First-principles data

r2SCAN+U predicts that InVO3 (space group P2/c) has a density of 6.20 g/cm³ and a formation energy with respect to competing phases of 50 meV/atom. HSE06 predicts that AgInS2 (space group R-3m) has a theoretical lowest direct bandgap of 0.91 eV. Measurements on AgInS2 (chalcopyrite, I-42d) find a band gap of 1.88 eV (300 K, direct). r2SCAN+U predicts that Tm2Cr2O7 (space group Cm) has a density of 6.13 g/cm³ and a formation energy with respect to competing phases of 92 meV/atom. r2SCAN+rVV10 gives BeSb2 (space group I4_1/amd) a density of 5.42 g/cm³, a cohesive energy of the solid of 3.15 eV per atom and a N(E_F) of 0.028 per eV per atom.